DFT results

* Li2Pt(IO3)6 in #143, lithium-on-platinum antisite, in equilibrium with the phases into which the crystal would decompose: r²SCAN with HSE06 band edges (remark: further charges may be stable) E_form at the VBM (q = -1) 4.04 eV, E_form at the VBM (q = -2) 5.18 eV, E_form at the VBM (q = -3) 6.68 eV